Relaxed structures from a DFT study of these cases:
- interstitial I in Mo (Im-3m)
- a neutral Mo vacancy in Mo (Im-3m)
- I trapped at a vacancy in Mo (Im-3m)
- I migration by the interstitial mechanism in Mo (Im-3m)

They can include metastable forms, forms that only their symmetry keeps from distorting, and reference structures, such as a clean host or a free molecule. Many lattices were held, and may come from another functional. Learned potentials proposed many of the starting structures, and made any amorphous part.

A supercell (1 I and 108 Mo atoms), relaxed in r2SCAN:
109
Lattice="0 -9.4642 -9.4642 9.4642 -9.4642 0 -9.4642 -9.4642 0" pbc="T T T"
Mo -3.149 -22.065 -9.462
Mo 3.146 -22.064 -9.459
Mo -6.15 -18.929 -9.451
Mo -3.135 -18.929 -9.455
Mo -3.149 -15.793 -9.462
Mo 3.146 -15.793 -9.459
Mo 6.184 -18.929 -9.447
Mo 6.259 -15.72 -9.44
Mo -3.206 -12.674 -9.44
I -8.679 -18.928 -8.68
Mo -1.576 -23.634 -7.89
Mo 1.581 -23.572 -7.883
Mo -4.706 -20.524 -7.862
Mo -1.575 -20.496 -7.887
Mo 1.582 -20.487 -7.882
Mo 4.719 -20.506 -7.872
Mo -1.575 -17.361 -7.887
Mo 1.582 -17.371 -7.882
Mo 4.719 -17.352 -7.872
Mo -4.706 -17.333 -7.862
Mo 7.886 -17.316 -7.901
Mo 1.581 -14.285 -7.883
Mo -4.723 -14.173 -7.882
Mo -1.576 -14.224 -7.89
Mo 4.741 -14.22 -7.882
Mo -1.579 -11.078 -7.901
Mo -7.73 -16.912 -7.729
Mo 1.734 -11.48 -7.73
Mo -3.135 -22.1 -6.318
Mo 0.005 -22.064 -6.318
Mo -3.155 -18.929 -6.3
Mo -0.008 -18.929 -6.327
Mo 3.159 -18.929 -6.305
Mo -3.135 -15.757 -6.318
Mo 0.005 -15.793 -6.318
Mo 3.168 -15.802 -6.296
Mo 6.325 -15.799 -6.318
Mo 9.442 -15.714 -6.261
Mo -0.022 -12.679 -6.262
Mo -6.296 -12.591 -6.295
Mo -3.139 -12.595 -6.318
Mo -3.141 -9.465 -6.323
Mo 3.18 -9.465 -6.284
Mo -6.227 -15.679 -6.227
Mo 3.236 -12.714 -6.227
Mo 0.012 -9.465 -6.151
Mo -1.586 -20.526 -4.758
Mo -1.586 -17.332 -4.757
Mo 1.592 -20.506 -4.744
Mo -4.725 -17.353 -4.725
Mo 1.592 -17.352 -4.744
Mo 4.736 -17.372 -4.728
Mo -7.882 -14.173 -4.722
Mo -4.73 -14.155 -4.729
Mo -1.581 -14.173 -4.742
Mo 1.582 -14.22 -4.722
Mo 4.734 -14.239 -4.73
Mo 7.883 -14.22 -4.742
Mo 1.602 -11.06 -4.706
Mo -4.728 -11.022 -4.728
Mo -1.578 -11.043 -4.721
Mo 4.739 -11.041 -4.725
Mo -1.578 -7.886 -4.721
Mo 1.602 -7.869 -4.706
Mo 0.017 -18.929 -3.279
Mo -3.226 -15.682 -3.226
Mo 0.023 -15.72 -3.205
Mo -9.441 -12.674 -3.205
Mo 6.237 -12.712 -3.226
Mo -3.163 -12.593 -3.163
Mo -3.154 -9.465 -3.153
Mo 3.164 -9.465 -3.155
Mo -3.163 -6.337 -3.162
Mo 3.146 -15.799 -3.139
Mo -6.318 -12.595 -3.138
Mo 0.001 -12.601 -3.148
Mo 3.146 -12.636 -3.135
Mo -6.323 -9.465 -3.14
Mo 0.009 -9.465 -3.135
Mo 6.324 -9.465 -3.139
Mo 0.002 -6.328 -3.148
Mo 3.146 -6.293 -3.135
Mo 7.714 -11.423 -1.75
Mo -1.75 -16.972 -1.75
Mo 1.563 -17.316 -1.579
Mo -4.743 -14.173 -1.58
Mo 1.574 -14.169 -1.575
Mo 4.721 -14.221 -1.58
Mo -1.58 -14.099 -1.58
Mo -7.901 -11.077 -1.578
Mo 4.706 -11.062 -1.586
Mo -4.721 -11.043 -1.578
Mo -1.578 -11.021 -1.577
Mo 1.577 -11.032 -1.574
Mo -4.721 -7.886 -1.578
Mo -1.578 -7.908 -1.577
Mo 1.577 -7.897 -1.574
Mo 4.706 -7.868 -1.585
Mo -1.581 -4.83 -1.58
Mo 1.574 -4.76 -1.575
Mo 8.584 -9.466 -0.879
Mo -0.029 -15.693 -0.028
Mo 3.202 -15.715 -0.022
Mo -6.262 -12.679 -0.022
Mo 0 -12.588 0
Mo 0 -9.465 0.001
Mo 3.137 -9.465 -0.007
Mo 0 -6.341 0
Mo -0.029 -3.236 -0.028

A supercell (1 I and 107 Mo atoms), relaxed in r2SCAN:
108
Lattice="0 -9.4642 -9.4642 9.4642 -9.4642 0 -9.4642 -9.4642 0" pbc="T T T"
Mo -1.582 -23.653 -7.883
Mo 1.581 -23.653 -7.883
Mo -4.723 -20.51 -7.884
Mo -1.578 -20.505 -7.887
Mo 1.577 -20.505 -7.887
Mo 4.722 -20.51 -7.883
Mo -1.578 -17.352 -7.887
Mo 1.577 -17.352 -7.887
Mo -7.859 -17.327 -7.859
Mo -4.723 -17.347 -7.884
Mo 4.722 -17.347 -7.883
Mo 7.859 -17.327 -7.859
Mo -4.733 -14.197 -7.89
Mo -1.582 -14.204 -7.883
Mo 1.581 -14.204 -7.883
Mo 4.732 -14.196 -7.89
Mo -1.605 -11.066 -7.859
Mo 1.604 -11.066 -7.859
Mo 0 -22.083 -6.313
Mo -3.157 -18.929 -6.307
Mo 0 -18.928 -6.308
Mo 3.157 -18.928 -6.307
Mo -6.311 -15.775 -6.311
Mo -3.157 -15.77 -6.307
Mo 0 -15.774 -6.313
Mo 3.157 -15.769 -6.307
Mo 6.311 -15.774 -6.311
Mo -6.308 -12.623 -6.307
Mo -3.154 -12.618 -6.311
Mo 0 -12.625 -6.301
Mo 3.153 -12.618 -6.311
Mo 6.307 -12.623 -6.307
Mo -3.161 -9.464 -6.304
Mo 0 -9.465 -6.254
Mo 3.16 -9.464 -6.304
Mo 0 -6.303 -6.302
Mo -1.581 -20.51 -4.742
Mo 1.58 -20.51 -4.742
Mo -4.732 -17.354 -4.732
Mo 4.732 -17.354 -4.732
Mo -1.581 -17.347 -4.742
Mo 1.58 -17.347 -4.742
Mo -7.891 -14.196 -4.732
Mo -4.733 -14.197 -4.732
Mo -1.574 -14.196 -4.732
Mo 1.573 -14.196 -4.732
Mo 4.732 -14.196 -4.732
Mo 7.89 -14.196 -4.732
Mo -4.732 -11.039 -4.732
Mo -1.581 -11.046 -4.722
Mo 1.58 -11.046 -4.723
Mo 4.732 -11.039 -4.732
Mo -1.581 -7.883 -4.723
Mo 1.58 -7.883 -4.723
Mo 0 -18.928 -3.211
Mo -6.308 -15.769 -3.157
Mo -3.154 -15.775 -3.153
Mo 0 -15.767 -3.163
Mo 3.153 -15.775 -3.153
Mo 6.307 -15.77 -3.157
Mo -6.311 -12.618 -3.153
Mo -3.157 -12.623 -3.157
Mo 0 -12.619 -3.151
Mo 3.157 -12.623 -3.157
Mo 6.311 -12.618 -3.153
Mo 9.464 -12.625 -3.163
Mo -6.304 -9.464 -3.161
Mo -3.157 -9.464 -3.157
Mo 0 -9.464 -3.156
Mo 3.157 -9.464 -3.157
Mo 6.303 -9.464 -3.16
Mo 0 -6.31 -3.151
Mo -1.605 -17.327 -1.604
Mo 1.604 -17.327 -1.605
Mo -4.733 -14.196 -1.574
Mo -1.582 -14.189 -1.581
Mo 1.581 -14.189 -1.581
Mo 4.732 -14.196 -1.574
Mo -7.86 -11.066 -1.605
Mo 7.859 -11.066 -1.605
Mo -4.723 -11.046 -1.581
Mo -1.578 -11.041 -1.577
Mo 1.577 -11.041 -1.577
Mo 4.722 -11.046 -1.581
Mo -4.723 -7.883 -1.581
Mo -1.577 -7.888 -1.577
Mo 1.577 -7.887 -1.577
Mo 4.722 -7.882 -1.581
Mo -1.582 -4.74 -1.581
Mo 1.581 -4.74 -1.581
Mo 0 -15.721 0
Mo -3.152 -12.619 0
Mo 0 -12.617 0
Mo 3.151 -12.619 0
Mo 6.301 -12.625 0
Mo -6.254 -9.465 0
Mo -3.156 -9.464 0
Mo 0 -9.464 0
Mo 3.155 -9.464 0
Mo 6.253 -9.464 0
Mo -6.302 -6.303 0
Mo -3.152 -6.31 0
Mo 0 -6.311 0
Mo 3.151 -6.309 0
Mo 6.301 -6.303 0
Mo -0.001 -3.208 0
Mo 3.162 -3.161 0
I 0 0 0
